{"compound": "rhombohedral zinc metasilicate", "space_group": "R3c", "experiment": "ZnSiO3 (ilmenite): bulk modulus = 216 GPa (K' assumed 4, static compression XRD)", "method": "PBEsol", "bulk modulus B0 [GPa]": 249}
{"compound": "cubic Rb2NaFeBr6", "space_group": "Fm-3m", "system": "on the lattice of Cs2NaFeBr6", "method": "r2SCAN", "largest atomic spin magnetic moment [μB]": 4.009}
{"compound": "cubic VCu7", "space_group": "Fm-3m", "method": "PBEsol", "lowest optical phonon frequency at Γ (imaginary shown as negative) [cm⁻¹]": 105.0}
{"compound": "tetragonal Rb4HfO4", "space_group": "I-42m", "method": "SevenNet-0+D3(BJ) (machine-learned potential)", "GH [GPa]": 7.91, "modulus of elasticity (Hill average) [GPa]": 19.56, "elastic stiffness coefficient c11 [GPa]": 54.43, "elastic stiffness coefficient c12 [GPa]": 6.60, "elastic stiffness coefficient c13 [GPa]": 2.87, "elastic stiffness coefficient c33 [GPa]": 10.43}
{"compound": "Nb4GaTe8", "space_group": "F-43m", "method": "r2SCAN", "formation energy from the elements [eV atom⁻¹]": -0.53}
{"compound": "trigonal NaAgBaCoV2O8", "space_group": "P3m1", "method": "HSE06", "net magnetic moment μ [μ_B/atom]": 0.21}
{"compound": "Ta3Ni4", "space_group": "I4/mmm", "method": "PBEsol", "mean density of states in a window of roughly ±0.2 eV centred on EF [states/eV per atom]": 0.513}
{"compound": "Ba2OsN2", "space_group": "I4/mmm", "method": "r2SCAN", "bulk modulus B0 [GPa]": 64}